Relaxed structures from a DFT study of the Se vacancy at the perfect screw dislocation in ZnSe (F-43m)

They can include metastable forms and reference structures, such as a clean host or a free molecule. Learned potentials proposed many of the starting structures, and made any amorphous part.

The defect in the dipole's cell (Se287Zn288, charge -1, net moment 1 μB), relaxed in r2SCAN:
575
Lattice="21.2817 -19.6264 2.0022 20.5827 19.6264 -2.0039 0 0 16.0278" pbc="T T T"
Zn 30.055 10.227 -0.965
Se 13.791 9.338 -0.799
Se 27.732 9.427 -0.771
Zn 13.81 6.885 -0.689
Se 25.431 6.162 -0.577
Se 20.757 9.395 -0.564
Zn 16.105 10.163 -0.643
Zn 23.068 10.231 -0.599
Se 16.097 12.614 -0.637
Zn 25.372 13.518 -0.628
Se 18.462 6.097 -0.524
Zn 20.769 6.939 -0.499
Se 23.059 12.688 -0.542
Zn 18.401 13.45 -0.528
Se 18.38 15.9 -0.383
Zn 20.675 16.746 -0.351
Zn 18.491 3.643 -0.345
Se 20.6 19.195 -0.08
Se 20.974 -0.425 0.047
Zn 23.264 0.434 0.019
Se 27.81 -0.394 0.11
Zn 16.35 0.35 0.052
Se 14.086 -0.507 0.154
Zn 21.039 -2.872 0.318
Se 5.66 2.92 0.311
Se 25.712 -3.642 0.413
Zn 35.905 3.585 0.441
Zn 14.104 -2.928 0.534
Zn 28.053 -2.851 0.508
Se 33.606 2.722 0.641
Zn 7.93 3.799 0.586
Se 7.964 6.225 0.715
Se 30.397 -6.94 0.801
Zn 11.799 -6.17 0.907
Se 11.797 -3.731 0.933
Zn 31.243 6.947 0.902
Se 10.295 9.393 0.956
Se 31.225 9.404 1.011
Zn 32.733 -6.176 1.082
Se 32.728 -3.744 1.076
Zn 10.312 6.941 1.058
Se 9.463 -6.941 1.159
Se 28.9 6.218 1.21
Zn 12.624 10.176 1.175
Se 12.683 2.728 1.316
Zn 28.87 3.786 1.29
Se 14.972 6.054 1.349
Zn 26.563 10.253 1.251
Se 26.556 12.713 1.345
Zn 7.095 -2.856 1.432
Zn 24.258 6.972 1.428
Se 17.273 9.351 1.376
Se 24.247 9.429 1.391
Zn 19.583 10.19 1.439
Zn 14.925 13.431 1.358
Se 4.767 -3.647 1.544
Zn 35.028 -2.924 1.458
Zn 14.988 3.587 1.528
Se 21.948 6.138 1.511
Zn 17.284 6.894 1.461
Se 19.572 12.646 1.475
Zn 21.88 13.483 1.477
Se 26.599 2.916 1.613
Se 21.852 15.938 1.634
Se 19.682 2.835 1.687
Zn 21.98 3.686 1.681
Se 35.002 -0.503 1.829
Se 6.884 -0.378 1.826
Zn 37.263 0.347 1.931
Zn 2.291 0.434 1.92
Zn 19.801 0.393 2.022
Se 17.522 -0.467 2.077
Se 24.393 -0.395 2.075
Zn 12.795 0.29 2.066
Zn 26.654 0.494 2.055
Se 20.026 -16.79 2.279
Zn 22.312 -15.932 2.265
Se 22.213 -3.683 2.342
Zn 8.991 0.633 2.251
Zn 4.484 3.745 2.328
Se 22.291 -13.483 2.445
Zn 17.566 -2.912 2.357
Zn 24.521 -2.845 2.378
Se 37.119 2.786 2.394
Zn 17.624 -12.732 2.511
Zn 24.589 -12.632 2.504
Zn 19.93 -9.432 2.532
Se 19.928 -6.979 2.506
Zn 22.235 -6.135 2.491
Se 15.273 -3.756 2.53
Se 15.317 -13.572 2.63
Se 17.624 -10.275 2.604
Se 24.59 -10.184 2.559
Se 26.902 -6.898 2.609
Zn 15.281 -6.199 2.633
Se 29.234 -3.635 2.591
Se 9.142 3.006 2.614
Zn 26.902 -9.346 2.684
Zn 32.449 3.62 2.733
Zn 12.971 -9.447 2.811
Zn 29.233 -6.092 2.765
Se 31.715 -0.47 2.804
Se 12.965 -6.998 2.883
Se 32.408 6.087 2.856
Zn 10.648 -2.852 2.965
Zn 31.57 -2.865 3.048
Zn 30.057 10.237 3.048
Se 33.894 -7.005 3.122
Se 11.48 6.088 3.109
Zn 8.298 -6.098 3.2
Se 10.782 -0.452 3.218
Zn 11.527 3.63 3.223
Zn 27.722 7.017 3.234
Se 13.786 9.349 3.21
Se 27.724 9.465 3.246
Se 30.063 3.008 3.289
Zn 13.808 6.894 3.318
Se 8.303 -3.632 3.375
Se 25.418 6.182 3.441
Se 20.763 9.39 3.442
Zn 16.103 10.167 3.365
Zn 23.074 10.225 3.407
Se 16.089 12.617 3.376
Zn 25.376 13.512 3.375
Se 36.188 -3.753 3.479
Se 18.467 6.093 3.483
Zn 20.776 6.934 3.51
Se 23.063 12.683 3.463
Zn 18.395 13.452 3.481
Zn 3.573 -2.852 3.583
Zn 38.481 -2.914 3.634
Se 16.201 2.784 3.583
Zn 25.427 3.735 3.61
Se 18.365 15.902 3.631
Zn 29.897 0.643 3.678
Se 23.14 2.876 3.713
Zn 18.499 3.639 3.665
Zn 20.663 16.745 3.658
Se 38.43 -0.469 3.918
Se 3.452 -0.399 3.893
Zn 33.717 0.298 3.934
Zn 5.708 0.496 3.88
Se 20.577 19.193 3.934
Zn 23.23 0.435 4.045
Zn 40.705 0.39 3.951
Se 20.952 -0.43 4.058
Se 27.805 -0.376 4.127
Zn 16.358 0.349 4.064
Se 23.486 -16.751 4.248
Se 14.091 -0.505 4.163
Zn 18.827 -15.984 4.311
Zn 21.032 -2.877 4.322
Se 5.659 2.919 4.319
Se 18.734 -3.726 4.37
Se 25.699 -3.643 4.422
Zn 35.907 3.587 4.449
Se 18.807 -13.531 4.494
Se 25.763 -13.44 4.509
Zn 21.109 -12.683 4.458
Se 21.106 -10.231 4.531
Se 23.409 -6.934 4.508
Zn 18.754 -6.176 4.507
Zn 14.106 -2.926 4.543
Zn 28.029 -2.848 4.528
Zn 16.451 -9.466 4.622
Zn 23.413 -9.385 4.555
Se 16.449 -7.015 4.626
Zn 25.723 -6.097 4.588
Se 33.606 2.735 4.648
Zn 7.93 3.797 4.593
Zn 14.15 -12.741 4.665
Zn 28.066 -12.6 4.7
Se 28.071 -10.159 4.709
Se 7.964 6.224 4.721
Se 14.137 -10.283 4.785
Se 30.395 -6.938 4.813
Zn 30.406 -9.388 4.925
Zn 11.801 -6.166 4.916
Se 11.799 -3.727 4.941
Zn 31.246 6.936 4.908
Se 10.295 9.392 4.962
Se 31.227 9.396 5.014
Zn 32.727 -6.16 5.095
Se 32.711 -3.724 5.096
Zn 10.312 6.941 5.065
Se 9.465 -6.933 5.168
Se 28.895 6.231 5.22
Zn 12.618 10.195 5.185
Se 12.683 2.729 5.322
Zn 28.856 3.802 5.322
Zn 26.557 10.265 5.277
Zn 7.097 -2.857 5.437
Se 14.973 6.053 5.351
Se 17.276 9.35 5.38
Se 24.245 9.432 5.406
Zn 19.586 10.189 5.443
Se 26.555 12.722 5.358
Zn 14.914 13.438 5.369
Se 4.77 -3.652 5.548
Zn 35.013 -2.921 5.48
Zn 14.988 3.586 5.532
Se 21.948 6.136 5.526
Zn 17.285 6.894 5.466
Zn 24.254 6.977 5.457
Se 19.577 12.644 5.476
Zn 21.883 13.481 5.48
Se 26.59 2.922 5.63
Se 21.856 15.937 5.633
Se 19.686 2.833 5.703
Zn 21.984 3.684 5.712
Se 6.885 -0.379 5.831
Se 34.988 -0.497 5.858
Zn 2.274 0.429 5.93
Zn 37.253 0.351 5.945
Se 17.53 -0.467 6.091
Se 24.379 -0.396 6.084
Zn 12.794 0.291 6.071
Zn 19.813 0.392 6.051
Zn 26.634 0.5 6.088
Se 20.016 -16.793 6.284
Zn 22.304 -15.935 6.271
Se 22.199 -3.686 6.347
Zn 8.991 0.633 6.257
Zn 4.478 3.74 6.335
Zn 17.57 -2.913 6.367
Zn 24.502 -2.845 6.388
Se 37.115 2.789 6.403
Se 22.286 -13.487 6.45
Zn 17.622 -12.734 6.518
Zn 24.585 -12.635 6.511
Zn 19.927 -9.435 6.539
Se 19.923 -6.982 6.512
Zn 22.229 -6.137 6.498
Se 15.276 -3.757 6.537
Se 15.315 -13.571 6.636
Se 17.621 -10.277 6.61
Se 24.586 -10.187 6.566
Se 26.896 -6.901 6.617
Zn 15.282 -6.201 6.641
Se 29.22 -3.633 6.592
Se 9.142 3.006 6.621
Zn 26.899 -9.349 6.693
Zn 12.972 -9.451 6.816
Zn 29.224 -6.089 6.776
Zn 32.445 3.619 6.75
Se 12.966 -7.001 6.888
Se 32.41 6.09 6.865
Zn 10.649 -2.85 6.973
Se 31.687 -0.465 6.956
Se 33.877 -6.982 7.142
Zn 31.553 -2.866 7.086
Se 11.48 6.088 7.116
Zn 30.057 10.233 7.054
Zn 8.299 -6.094 7.21
Se 10.782 -0.451 7.225
Zn 11.527 3.63 7.229
Se 13.79 9.343 7.206
Se 30.066 3.034 7.288
Zn 13.809 6.889 7.32
Zn 27.729 7.005 7.264
Se 27.726 9.457 7.26
Se 8.303 -3.629 7.382
Se 20.76 9.393 7.45
Zn 16.105 10.166 7.368
Zn 23.07 10.231 7.418
Se 16.096 12.616 7.374
Zn 25.374 13.517 7.388
Se 36.162 -3.746 7.504
Se 18.464 6.095 7.49
Se 25.424 6.173 7.459
Zn 20.772 6.938 7.519
Se 23.062 12.688 7.471
Zn 18.401 13.451 7.482
Zn 3.576 -2.854 7.586
Zn 38.458 -2.909 7.649
Se 16.197 2.784 7.588
Se 18.377 15.9 7.624
Zn 29.839 0.689 7.706
Se 23.161 2.872 7.735
Zn 18.494 3.641 7.673
Zn 25.46 3.722 7.665
Zn 20.673 16.744 7.658
Se 38.386 -0.466 7.95
Se 3.453 -0.401 7.894
Zn 5.709 0.496 7.884
Se 20.589 19.193 7.926
Zn 33.731 0.343 7.952
Zn 40.67 0.384 7.967
Se 20.989 -0.423 8.081
Se 27.778 -0.382 8.131
Zn 16.353 0.349 8.069
Zn 23.287 0.432 8.102
Se 14.088 -0.507 8.169
Se 23.478 -16.755 8.254
Zn 18.822 -15.985 8.318
Zn 21.04 -2.871 8.339
Se 5.658 2.918 8.325
Se 18.742 -3.723 8.38
Se 25.67 -3.649 8.422
Se 18.805 -13.532 8.501
Se 25.759 -13.445 8.515
Zn 21.106 -12.686 8.464
Se 21.101 -10.234 8.538
Se 23.4 -6.938 8.514
Zn 18.757 -6.173 8.516
Zn 14.107 -2.927 8.549
Zn 27.998 -2.859 8.527
Zn 35.897 3.596 8.461
Zn 16.453 -9.464 8.63
Zn 23.408 -9.389 8.562
Se 16.452 -7.013 8.633
Zn 25.712 -6.1 8.595
Zn 7.928 3.797 8.599
Zn 14.148 -12.738 8.674
Zn 28.063 -12.605 8.706
Se 28.069 -10.165 8.715
Se 33.605 2.756 8.67
Se 7.963 6.222 8.728
Se 14.139 -10.28 8.791
Se 30.389 -6.944 8.816
Zn 30.405 -9.392 8.93
Zn 11.801 -6.167 8.922
Se 11.799 -3.729 8.948
Zn 31.244 6.94 8.92
Se 10.295 9.391 8.969
Se 31.229 9.401 9.02
Zn 32.703 -6.122 9.121
Zn 10.311 6.94 9.072
Se 9.465 -6.935 9.174
Se 32.651 -3.681 9.16
Se 28.911 6.206 9.236
Zn 12.624 10.178 9.181
Se 12.681 2.728 9.329
Zn 26.558 10.263 9.286
Zn 7.098 -2.856 9.445
Zn 28.952 3.768 9.436
Se 14.971 6.053 9.356
Se 17.274 9.351 9.385
Se 24.244 9.436 9.413
Se 26.554 12.721 9.367
Zn 14.923 13.44 9.367
Zn 34.966 -2.914 9.504
Zn 14.986 3.586 9.538
Se 21.946 6.14 9.531
Zn 17.282 6.894 9.472
Zn 24.254 6.98 9.464
Zn 19.583 10.191 9.45
Se 19.576 12.646 9.482
Zn 21.882 13.484 9.488
Se 4.77 -3.648 9.556
Se 21.857 15.939 9.639
Se 19.682 2.836 9.706
Se 26.647 2.894 9.655
Zn 21.981 3.687 9.714
Se 6.885 -0.378 9.837
Se 34.879 -0.497 9.919
Zn 2.283 0.431 9.929
Zn 37.166 0.345 9.981
Zn 19.805 0.394 10.047
Se 17.525 -0.466 10.094
Se 24.493 -0.373 10.124
Zn 12.793 0.29 10.078
Zn 26.834 0.461 10.243
Se 20.007 -16.797 10.292
Zn 22.297 -15.942 10.278
Zn 8.991 0.633 10.263
Zn 4.48 3.741 10.341
Se 22.217 -3.676 10.359
Zn 17.57 -2.912 10.373
Zn 24.523 -2.821 10.412
Se 37.104 2.793 10.416
Se 22.281 -13.493 10.457
Zn 17.624 -12.729 10.527
Zn 24.58 -12.644 10.517
Zn 19.93 -9.43 10.547
Se 19.929 -6.976 10.521
Zn 22.236 -6.128 10.508
Se 15.276 -3.755 10.544
Se 15.319 -13.563 10.644
Se 17.624 -10.273 10.619
Se 24.577 -10.197 10.572
Se 26.876 -6.924 10.621
Zn 15.283 -6.199 10.647
Se 29.146 -3.681 10.571
Se 9.141 3.006 10.627
Zn 26.888 -9.365 10.698
Zn 12.973 -9.448 10.823
Zn 29.201 -6.112 10.774
Zn 32.346 3.627 10.798
Se 12.967 -6.998 10.895
Se 32.415 6.1 10.871
Zn 10.648 -2.852 10.98
Se 33.897 -7.005 11.123
Zn 31.417 -2.703 11.09
Se 11.479 6.087 11.123
Zn 30.058 10.231 11.061
Zn 8.299 -6.096 11.217
Se 10.781 -0.452 11.232
Se 30.149 2.679 11.21
Zn 11.526 3.629 11.236
Se 13.79 9.341 11.213
Zn 13.808 6.888 11.327
Zn 27.741 6.999 11.262
Se 27.729 9.452 11.266
Se 8.303 -3.63 11.389
Zn 16.104 10.165 11.374
Zn 23.069 10.232 11.425
Se 16.097 12.615 11.378
Zn 25.373 13.518 11.395
Se 36.192 -3.746 11.487
Se 18.462 6.096 11.496
Se 25.427 6.174 11.457
Zn 20.77 6.939 11.524
Se 20.758 9.395 11.457
Se 23.06 12.689 11.479
Zn 18.401 13.452 11.489
Zn 3.577 -2.851 11.594
Zn 38.482 -2.91 11.641
Se 16.195 2.785 11.595
Zn 25.46 3.717 11.628
Se 18.381 15.903 11.63
Se 23.156 2.875 11.731
Zn 18.492 3.642 11.677
Zn 20.676 16.748 11.665
Se 38.423 -0.465 11.921
Se 3.455 -0.398 11.899
Zn 5.711 0.497 11.891
Se 20.594 19.197 11.929
Zn 31.306 -0.447 12.002
Zn 33.616 0.401 11.995
Zn 40.698 0.392 11.955
Se 20.974 -0.425 12.073
Zn 16.353 0.35 12.074
Zn 23.263 0.429 12.059
Se 14.087 -0.507 12.176
Se 28.176 -0.334 12.167
Se 23.481 -16.754 12.259
Zn 18.815 -15.99 12.326
Zn 21.041 -2.872 12.341
Se 5.659 2.919 12.332
Se 18.742 -3.721 12.387
Se 25.704 -3.641 12.437
Se 18.807 -13.532 12.508
Se 25.76 -13.444 12.522
Zn 21.107 -12.685 12.471
Se 21.105 -10.231 12.545
Se 23.409 -6.933 12.523
Zn 18.758 -6.171 12.522
Zn 28.008 -2.742 12.5
Zn 35.93 3.638 12.478
Zn 16.454 -9.46 12.636
Zn 23.411 -9.384 12.569
Se 16.453 -7.009 12.64
Zn 25.724 -6.089 12.6
Zn 14.106 -2.927 12.556
Zn 7.929 3.797 12.607
Zn 14.149 -12.735 12.682
Zn 28.064 -12.604 12.713
Se 28.071 -10.165 12.722
Se 33.636 2.847 12.697
Se 7.964 6.223 12.736
Se 14.14 -10.275 12.798
Se 30.399 -6.941 12.818
Zn 30.405 -9.386 12.937
Zn 11.801 -6.168 12.929
Zn 31.234 6.927 12.909
Se 11.799 -3.729 12.955
Se 10.295 9.39 12.976
Se 31.224 9.39 13.028
Zn 32.74 -6.17 13.105
Se 32.748 -3.752 13.078
Zn 28.985 3.635 13.147
Zn 10.311 6.939 13.079
Se 9.465 -6.936 13.182
Se 28.922 6.122 13.202
Zn 12.627 10.167 13.195
Se 12.681 2.728 13.336
Zn 26.558 10.262 13.288
Se 14.971 6.053 13.365
Se 17.273 9.352 13.393
Se 24.243 9.433 13.419
Se 26.554 12.719 13.373
Zn 14.927 13.431 13.375
Zn 7.097 -2.856 13.452
Zn 35.014 -2.911 13.494
Zn 14.986 3.586 13.545
Se 21.945 6.14 13.536
Zn 17.281 6.895 13.479
Zn 24.254 6.976 13.458
Zn 19.582 10.192 13.457
Se 19.574 12.647 13.491
Zn 21.881 13.486 13.496
Se 4.769 -3.647 13.564
Se 26.652 2.882 13.613
Se 21.856 15.941 13.649
Se 19.68 2.836 13.711
Zn 21.978 3.687 13.707
Se 6.885 -0.378 13.845
Se 35.028 -0.479 13.851
Zn 2.287 0.434 13.935
Zn 26.744 0.419 13.949
Zn 19.805 0.394 14.048
Zn 37.28 0.358 13.965
Se 17.524 -0.466 14.099
Se 24.44 -0.394 14.084
Zn 12.792 0.29 14.085
Se 20.016 -16.791 14.296
Zn 22.304 -15.935 14.284
Zn 8.99 0.633 14.271
Zn 4.483 3.744 14.348
Se 22.215 -3.68 14.366
Zn 17.569 -2.911 14.379
Zn 24.522 -2.838 14.399
Se 37.133 2.797 14.42
Se 22.287 -13.485 14.464
Zn 17.64 -12.711 14.533
Zn 24.586 -12.635 14.524
Se 19.931 -6.972 14.528
Zn 22.238 -6.13 14.512
Se 17.631 -10.259 14.625
Se 24.587 -10.187 14.579
Zn 19.937 -9.424 14.553
Se 26.899 -6.904 14.627
Se 15.275 -3.756 14.551
Se 29.223 -3.646 14.585
Se 9.142 3.006 14.635
Se 15.336 -13.529 14.656
Zn 26.899 -9.349 14.703
Zn 15.281 -6.2 14.654
Zn 12.969 -9.453 14.829
Zn 29.228 -6.089 14.778
Se 31.689 -0.523 14.823
Zn 32.461 3.657 14.766
Se 12.965 -7.002 14.903
Se 32.408 6.117 14.887
Zn 10.646 -2.852 14.987
Zn 31.566 -2.942 15.044
Se 33.902 -7.018 15.14
Se 11.48 6.087 15.131
Zn 8.298 -6.097 15.223
Se 10.78 -0.452 15.239
Zn 11.527 3.629 15.244
Zn 27.749 6.963 15.215
Se 30.076 3.008 15.288
Se 8.301 -3.631 15.397
Se 36.204 -3.754 15.493
Zn 3.576 -2.85 15.602
Zn 29.871 0.656 15.635
Se 16.194 2.785 15.603
Zn 25.463 3.708 15.587
Zn 38.492 -2.912 15.652
Se 23.159 2.875 15.726
Se 38.452 -0.468 15.94
Se 3.455 -0.396 15.907
Zn 33.759 0.294 15.897
Zn 5.712 0.498 15.899
Zn 40.721 0.394 15.971
Se 23.484 -16.75 16.266
Zn 18.837 -15.977 16.337
Se 18.741 -3.721 16.393
Se 18.815 -13.524 16.516
Se 25.762 -13.44 16.529
Zn 21.114 -12.679 16.48
Se 23.413 -6.932 16.529
Zn 18.758 -6.171 16.529
Se 21.11 -10.227 16.553
Zn 16.455 -9.459 16.644
Zn 23.416 -9.383 16.576
Se 16.452 -7.008 16.648
Zn 25.727 -6.093 16.605
Zn 14.151 -12.726 16.691
Zn 28.066 -12.601 16.72
Se 28.072 -10.16 16.729
Se 14.14 -10.27 16.808
Zn 30.407 -9.389 16.944
